O dangling bond (backed by three Hf) with Cl in place of the O near the interface of amorphous HfO2 on monolayer MoS2, 2.0 Å into the a-HfO2 from interface 1 by r2SCAN+rVV10 (remark: one site in one model; shallow levels aren't counted) → stable charge across the gap of monolayer MoS2 0.00 e